Computed values

compound; space group; system; method; remark; electron affinity [eV]; lab value
InGaS2; P-3m1; sheet, 3 layers; r2SCAN+D3(BJ); doubtful; 4.2; -
ordered Cd0.5Zn0.5S; -; thin film exposing the (11-20) face, film thickness ~8 Å, plane indexed on the ordered lattice, Te replacing the outermost S atoms; WC; -; 3.7; -
Ta2O5; Pmmn; (010) surface, 19.7 Å film; r2SCAN; -; 4.4; Ta2O5 (phase not stated): electron affinity 3.3 eV
scandium(III) sulfide; C2/m; (010) slab, 16.4 Å thick film; PBEsol; -; 4.4; -
orthorhombic tridymite (silica); C2221; (110) slab, 4.3 Å thick film; PBEsol; -; 2.9; SiO2 (phase not stated): electron affinity 0.9 eV
wurtzite gallium antimonide; -; (10-10) slab, 3.7 Å thick film; PBE+D3(BJ); -; 3.5; GaSb (F-43m): electron affinity 4.06 eV (approximate value)
ordered GaP0.2As0.8; R3m; (11-20) slab, 6.0 Å thick film; PBE; -; 4.7; -
SnGeSi; C2/m; (001) slab, d_slab = 16.0 Å, hydrogen termination; PBEsol; -; 4.0; -
Ga2Al3As3Sb2; Cm; (010) slab, 4.2 Å thick film; PBE; -; 3.7; -
antimony telluride; R-3m; 2D slab, 1 layer thick; LDA; -; 4.2; -
zinc-blende boron nitride; -; (110) slab, 10.3 Å thick film; PBE; -; 4.1; BN (cubic, F-43m): electron affinity -0.3 eV
HfSn2S6; R-3; sheet, 2 layers; r2SCAN+rVV10; -; 5.9; -
LiNbO3-type lithium tantalate; -; (11-20) slab, 7.8 Å thick film; r2SCAN; -; 3.7; -
wurtzite zinc sulfide; -; (10-10) slab, 13.1 Å thick film; PBEsol; -; 3.7; ZnS (cubic, F-43m): electron affinity 3.9 eV (298 K)
orthorhombic calcium chloride; Pnnm; (001) slab, 10.3 Å thick film; LDA; -; 2.2; -
Al2PAs; P3m1; (11-20) surface, 11.9 Å film; PBE+D3; -; 3.7; -
AgBiCl4; -; sheet; PBEsol+D3(BJ); -; 4.6; -
CsScF4; I-4m2; (100) surface, 4.1 Å film; PBEsol; -; 1.7; -
PbFCl-type BaFCl; -; (100) slab, 6.6 Å thick film; HSE06@PBE; -; 1.0; -
Pb3CdTe4; R-3m; (11-20) slab, 11.2 Å thick film; PBE; -; 3.7; -
SnBiSbTe4; R3m; sheet, 2 layers; rev-vdW-DF2; doubtful; 4.5; -
InGaP2; Pmn21; (100) surface, 8.0 Å film; PBEsol; -; 3.8; -
Al2AsN; Cm; (010) slab, 5.4 Å thick film; LDA; -; 3.8; -
wurtzite aluminum phosphide; P63mc; (10-10) slab, 16.7 Å thick film; r2SCAN+D3(BJ); -; 3.7; -